Computed values

A 2D form of ordered GaSe0.5S0.5 [No. 156] (3L) was studied in PBE+D3 (remark: doubtful), where its valence band maximum below the vacuum level equals 5.71 eV.
Within rev-vdW-DF2, a 2D form of GeSb2Se2Te2 [No. 160] (2L) (remark: doubtful) is found to have a valence band maximum below the vacuum level of 4.91 eV.
A 2D form of Sb2Te3 [No. 166] (1 layer thick) was studied in PBE+D3(BJ), where its valence band maximum below the vacuum level equals 4.89 eV.
The (101) surface of Bi2O2Se [No. 139] (slab thickness = 3.7 Å) was studied in r2SCAN, where its valence band maximum below the vacuum level equals 5.35 eV. Measurements on Bi2O2Se (I4/mmm) find an ionisation energy of 5.1 eV (n-type, valence band level).
The (11-20) surface of HgCdSTe [No. 160] (slab thickness = 8.7 Å) was studied in LDA, where its valence band maximum below the vacuum level equals 5.40 eV.
Within PBEsol, the (11-20) surface of Cd2PI [P3m1] (6.5 Å film) is found to have a valence band maximum below the vacuum level of 5.41 eV.
The (110) surface of B1 LiCl (slab thickness = 3.6 Å) was studied in MS2, where its valence band maximum below the vacuum level equals 7.27 eV.
Within RPBE, the (10-10) surface of 2H-InAs (slab thickness = 3.7 Å) is found to have a valence band maximum below the vacuum level of 4.83 eV. Experimentally, InAs (F-43m) has an ionisation energy of 5.3 eV (photoemission threshold).
A sheet of BiSb3Te6 [Pm] (1 layer) was studied in PBEsol+D3(BJ), where its valence band maximum below the vacuum level equals 5.07 eV.
Within r2SCAN+D4, a 2D form of Sb2SeTe2 [No. 160] (1 layer thick) (remark: doubtful) is found to have a valence band maximum below the vacuum level of 5.04 eV.
Within HSE06@PBE, a 2D form of H2ZnO2 [No. 164] (1 layer thick) is found to have a valence band maximum below the vacuum level of 5.48 eV.
Within r2SCAN+D3(BJ), a 2D form of GeS2 [No. 137] (3L) is found to have a valence band maximum below the vacuum level of 5.92 eV.